{"compound": "SiF2 adsorbed on Si(100)-(2×1), with one Cl on each dimer atom", "system": "coverage 0.85 per nm², reacted: SiF2Cl (with Cl from the surface, on Si)", "method": "RPBE-D3//r2SCAN+rVV10", "remark": "not checked against measurements; other products may be lower", "energy of reactive adsorption from the gas phase, negative for exothermic adsorption [eV]": -1.41}
{"compound": "IGZO", "space_group": "P2/m, #10", "system": "complex of a magnesium substitutional on zinc and a gallium-on-zinc antisite defect (MgZn–GaZn), Ga and Zn ordered in rows, charge +1, atom: O with 3 Ga at 1.86 to 2.37 Å and 1 Mg at 1.99 Å, 1.9 Å from the defect", "method": "HSE06 ΔSCF on r2SCAN geometries", "remark": "such values missed their lab check", "oxygen 1s core-electron binding energy minus its value at the same site in the defect-free lattice [eV]": 0.68, "O 1s binding energy minus its site-averaged value in the defect-free lattice [eV]": 0.75}
{"compound": "Al2LiRh", "space_group": "Fm-3m, #225", "method": "RPBE", "remark": "not checked against measurements", "ρλ at constant λ [×10⁻¹⁶ Ω m²]": 8.57}
{"compound": "wurtzite aluminum nitride", "space_group": "P63mc, #186", "system": "arsenic substitutional on aluminum (AsAl), charge +1, spin 1/2, about Cs symmetry, nucleus: As with 4 N at 1.92 to 2.04 Å, part of the defect, 2.04 Å from the atom with the most spin", "method": "DD-PBE0 on HSE06 geometries", "remark": "this charge is never the stable one", "site spin magnetisation (Voronoi-cell integration) [electrons]": 0.200}
{"compound": "Rh", "space_group": "Fm-3m", "system": "free-standing 0.4 nm thick (110) film, 3 atomic layers, 300 K, current along [001]", "method": "PBEsol on rescaled r2SCAN geometries", "remark": "not checked against measurements; functionals differ widely on its moments", "width-normalized ballistic conductance at ΔEF = -0.2 eV [G₀/nm]": 6.78, "width-normalized ballistic conductance at ΔEF = -0.1 eV [G₀/nm]": 6.53, "width-normalized ballistic conductance at ΔEF = +0.1 eV [G₀/nm]": 9.75, "width-normalized ballistic conductance at ΔEF = +0.2 eV [G₀/nm]": 10.7}
{"compound": "HF adsorbed on the bare (0001) facet of Ru", "system": "adsorbed without dissociation, 0.99/nm²", "method": "r2SCAN+rVV10", "net QTAIM charge of the adsorbate [e]": -0.05, "Φ(with adsorbate) − Φ(without adsorbate) [eV]": -0.09}
{"compound": "5L-MoSe2 in the AbA-BcB-AbA-BcB-AbA configuration", "system": "site order: bottom to top, uppercase = anion", "method": "r2SCAN+rVV10", "remark": "not checked against measurements", "site-averaged electrostatic potential difference φ_5 − φ_4 (layers indexed bottom to top) [mV]": 38.3, "transferred electron density Δn from layer 4 (lower) to layer 5 (upper) [×10¹² cm⁻²]": -1.42}
{"compound": "a-WO3 with 4.1 OH/nm² (W native oxide model)", "system": "reaction MoCl5 → MoCl4* + Cl* at a full inhibitor layer of butylphosphonic acid (bound by BuPO3H2 + OH* → PC4H10O3* + H2O; 1.4 per nm²), lateral cell area 1.46 nm², under 10 Pa of gas", "method": "transition-state theory on HSE06-D3(BJ)//r2SCAN+rVV10", "remark": "not checked against measurements; from a constrained structure, not a true saddle; in the adsorbed product the ligand only bridges to the surface; one patch of a glass that a learned potential made; the product can fall back, so it assumes a further step that takes 1 s; with estimated vibrations", "log10 of net reaction events per site per second at 250 °C, disregarding competing reactions": -6.3, "log10 of net reaction events per site per second at 400 °C, disregarding competing reactions": -7.9, "log10 of net reaction events per site per second at 550 °C, disregarding competing reactions": -8.9}
{"compound": "one phosphorus atom replacing a host atom in the outermost atomic plane of the stepped (211) face of iridium", "method": "r2SCAN+rVV10 on rescaled rev-vdW-DF2 geometries", "remark": "the same calculation in rev-vdW-DF2 missed its lab check on pure metals", "E_form(P_Ir) with respect to PH3(g) − 3/2 H2(g) and solid Ir [eV]": -1.98, "seg. energy (ref. like site at depth 4.6 Å, negative favors this site) [eV]": -3.29}
{"compound": "second transition state in the aqueous oxidation of the Si-Si bond of Si(SiH3)2(OH)-SiH3 (a cluster model of silicon) by HO2⁻", "system": "no further explicit waters, etchant at 1 mol/L, multistep oxidation; at this point: Si-O forms, Si-Si breaks, O-O breaks and H transfer", "method": "ωB97M-V/SMD//B3LYP-D4", "Si–Si(leaving group) Wiberg bond index": 0.72, "IAO-derived charge of the silicon center [e]": 0.80, "IAO atomic charge on the departing Si atom [e]": 0.24}
{"compound": "freestanding HfO2 membrane with (100) faces and 8 cation layers, derived from the tetragonal P42/nmc polymorph", "system": "hkl in the 3.6 × 3.6 × 5.2 Å cell setting, 1 HF/37 Å² adsorbed on each face", "method": "PBEsol on r2SCAN+rVV10 geometries", "remark": "not checked against measurements; it may have no barrier to the lower form; rough, as the bare film leaves this phase; only metastable", "mean HF uptake energy per molecule, relative to the adsorbate-free film (negative if downhill) [eV]": -1.820}
{"compound": "a single Cu adatom on bare α-Al2O3(0001)", "system": "unreacted with the surface", "method": "HSE06+D3(BJ)//r2SCAN+rVV10", "remark": "the same calculation in r2SCAN+rVV10 missed its lab check", "E_bind vs. free atom (> 0 if bound) [eV]": 1.07}
{"compound": "hydroxylated α-cristobalite SiO2(101) (4.9 OH/nm², single silanols)", "system": "etch step (*O)3Si(OH) + H2O(g) + NH3(g) → (*O)2Si(OH)2 + *OH + NH3(g) (H2O breaking the Si-O back bond, with NH3 as the proton's relay), computational cell spanning 1.63 nm² in the surface plane", "method": "transition-state theory on rev-vdW-DF2//r2SCAN+rVV10", "remark": "r2SCAN+rVV10 missed its lab check on barriers; the products lie above the transition state", "log10 of the forward rate constant (s⁻¹) at 25 °C, starting from the adsorbed reactant": -5.6, "log10 of the forward rate constant (s⁻¹) at 250 °C, starting from the adsorbed reactant": 1.6, "log10 of the forward rate constant (s⁻¹) at 600 °C, starting from the adsorbed reactant": 5.4}
{"compound": "Ba3Hg10In", "space_group": "Immm, #71", "system": "structure optimized with r2SCAN, axes chosen so that c > b > a", "method": "HSE06 + Boltzmann transport with a constant mean free path", "remark": "the same calculation in r2SCAN missed its lab check; a component's sign depends on the scattering that is assumed", "low-field Hall coefficient R0 for H ∥ a at T = 295 K [×10⁻¹⁰ m³/C]": 0.619, "weak-field ordinary Hall coefficient at 295 K with the magnetic field along the b axis [×10⁻¹⁰ m³/C]": 0.740, "low-field ordinary Hall coefficient RH at 295 K for B ∥ c [×10⁻¹⁰ m³/C]": -3.09, "ordinary RH at 295 K (low-field limit, directional average, negative if electron-like) [×10⁻¹⁰ m³/C]": -0.578}
{"compound": "non-crystalline Si3N4 with 4.3 surface NH2 and 4.3 surface NH per square nanometer", "system": "reaction Mo(CO)6 → Mo(CO)5* + CO at a full inhibitor layer of benzotriazole (bound by benzotriazole + NH2* → C6H4N3* + NH3; 3.4 per nm²), less one molecule per cell,, lateral cell area 1.16 nm², under 10 Pa of gas", "method": "transition-state theory on rev-vdW-DF2//r2SCAN+rVV10", "remark": "not checked against measurements; its edge-sharing tetrahedra may be unusually reactive; one patch of a glass that a learned potential made; the slab has a lower form; with estimated vibrations", "log k (base 10, k in s⁻¹) for the surface reaction from the adsorbed state at 250 °C": -4.0}
{"compound": "gaseous Ru(allyl)", "system": "name: (allyl)ruthenium", "method": "CCSD(T)//ωB97X-D3(BJ)", "remark": "not checked against measurements; lacks the spin-orbit correction", "vertical first electron affinity [eV]": 0.45}
{"compound": "oxygen interstitial (O_i) in amorphous In-Ga oxide with In:Ga = 1:2", "system": "charge -2, as an oxide ion, with O bonded to Ga at 1.97 Å, Ga at 2.04 Å, In at 2.10 Å, In at 2.33 Å", "method": "r2SCAN", "remark": "a learned potential made the glass", "ω_max of the defect (harmonic, host fixed) [cm-1]": 558, "net Bader charge of that oxygen atom [e]": -1.34}
{"compound": "diffusion of the interstitial O along the Σ3 (111)[1-10] symmetric tilt grain boundary in CsCl-type RuAl", "method": "RPBE", "remark": "not checked against measurements", "defect segregation energy with respect to bulk RuAl (negative = bound) [eV]": -0.84}
{"compound": "CH3CHC* dissociation to CH2CHC* + H* over the Ru/Si-terminated CsCl-type RuSi(110) slab", "method": "optB88-vdW//rev-vdW-DF2", "remark": "not checked against measurements", "surface reaction energy ΔE, each adsorbate in its own cell [eV]": 0.46}
{"compound": "the reaction SiH2N(CH3)2* → SiHN(CH3)2* + H* on Si-terminated MnP-type RhSi(011) (axes b < a < c)", "method": "rev-vdW-DF2", "remark": "not checked against measurements", "surface reaction energy ΔE, each adsorbate in its own cell [eV]": 0.06}
{"compound": "zinc-blende gallium(III) arsenide", "system": "phosphorus substitutional on gallium (PGa), N↑ − N↓ equivalent to 0 μB at q = +2 and 1 μB at q = +1", "method": "r2SCAN", "remark": "such values missed their lab check", "photoluminescence linewidth at 0 K for recombination of a conduction-band electron with the defect in charge state +2 [eV]": 0.13, "PL band width W(0 K) for hole capture by the +1 state [eV]": 0.14}
{"compound": "atomic Si adsorbed on Mo(111)", "method": "optB88-vdW//rev-vdW-DF2", "remark": "the same calculation in rev-vdW-DF2 missed its lab check", "formation energy w.r.t. SiH4(g) + H2(g) [eV]": -1.71}
{"compound": "gas-phase dissociative ionization e⁻ + SnMeF → SnMe + F⁺ + 2 e⁻", "method": "CCSD(T)//ωB97X-D3(BJ)", "remark": "not checked against measurements", "thermodynamic energy threshold E_thr at 0 K [eV]": 22.43}
{"compound": "benzaldehyde adsorbed on bare α-MoO3(010)", "system": "adsorbed without dissociation, 0.77/nm²", "method": "RPBE-D3//r2SCAN+rVV10", "Ead (negative values indicate attraction to the surface) [eV]": -0.37}
{"compound": "second transition state in the aqueous cleavage of the Si-Si bond of Si(OH)3-SiH3 (a cluster model of silicon) by HF with HCl", "system": "3 further explicit waters, etchant at 1 mol/L, its parts already together, associative path; at this point: Si-Si breaks and 2 H transfers", "method": "ωB97M-V/SMD//B3LYP-D4", "Si–Si(leaving group) Wiberg bond index": 0.14, "IAO-derived charge of the silicon center [e]": 1.97, "IAO atomic charge on the departing Si atom [e]": -0.29}
{"compound": "hexagonal indium(III) nitride", "method": "r2SCAN + 3- and 4-phonon and isotope scattering", "remark": "not checked against measurements", "average phonon scattering rate at 0.5 THz and 300 K [ns⁻¹]": 1.6, "average phonon scattering rate at 1 THz and 300 K [ns⁻¹]": 2.9, "average phonon scattering rate at 1.5 THz and 300 K [ns⁻¹]": 5.3, "average phonon scattering rate at 2 THz and 300 K [ns⁻¹]": 11, "average phonon scattering rate at 3 THz and 300 K [ns⁻¹]": 38, "average phonon scattering rate at 4 THz and 300 K [ns⁻¹]": 25}
{"compound": "tetragonal (P42/nmc) HfO2 with Y on 12.5% of the cation sites and compensating vacancies on 3.12% of the O sites, with the dopants filling adjacent cation planes in turn, normal to the polar phase's a axis", "system": "variable-cell relaxation to zero stress, Hf28Y4O62 supercell", "method": "PBEsol", "remark": "not checked against measurements; the tetragonal cell is distorted, and is tetragonal only on average", "mean high-frequency relative permittivity": 5.01}
{"compound": "pristine copper (111) substrate", "system": "Cl atom (bonded to 3 Cu of the surface; one of 2 alike) of reacted SO2Cl2 (split into O2S (on Cu) and 2 × Cl (on Cu)), at a coverage of 1.14/nm²", "method": "PBEsol ΔSCF on r2SCAN+rVV10 geometries", "remark": "not checked against measurements; other products may be lower", "Cl 2p3/2 BE shift (after adding the work function of the surface without adsorbates, reference: Cl attached to S in SO2Cl2 vapor) [eV]": -3.93}
{"compound": "cobalt disilicide", "space_group": "Fm-3m, #225", "system": "free-standing 0.44 nm thick (100) film, 3-layer slab, Si-terminated on both sides", "method": "RPBE on rescaled r2SCAN geometries", "remark": "not checked against measurements", "excess energy with respect to bulk at 0 K with diamond-cubic silicon as the reference for surplus atoms [eV per atom]": 0.596, "nominal-area surface energy γ (0 K, excess atoms at the chemical potential of bulk Si in the diamond structure) [J/m²]": 1.65}
{"compound": "clean Ag(111) surface after uptake of 1.2 I atoms/nm²", "system": "reaction 1/2 I2(g) → I(surface), simulation cell with a 0.86 nm² cross-section parallel to the surface", "method": "r2SCAN+rVV10", "remark": "this method missed its lab check", "coverage-averaged reaction energy, 0 → this coverage [eV]": -1.84}
{"compound": "clean TiN (100) facet", "system": "reaction MoO2Cl2 → MoO2Cl* + Cl* at a full inhibitor layer of diethyl sulfide (bound by Et2S → C2H5S* + C2H5*; 2.2 per nm²), less one molecule per cell,, cell footprint 1.78 nm²", "method": "rev-vdW-DF2//r2SCAN+rVV10", "remark": "not checked against measurements; from a constrained structure, not a true saddle", "apparent activation energy relative to the separated reactants [eV]": -2.66, "energy barrier with respect to the adsorbed state [eV]": 1.21, "TS energy on the inhibited surface relative to that on the uninhibited surface, each at its best site [eV]": 0.59}
{"compound": "substitutional Ru on the W site in amorphous W4N", "system": "averaged over sites", "method": "r2SCAN", "remark": "a learned potential made the glass", "Bader charge of Ru [e]": -0.61, "volume assigned to ruthenium by Bader partitioning of the charge density [Å³]": 16.6, "magnetic moment of Ru [μ_B]": 0.0, "dNN of Ru [Å]": 2.34}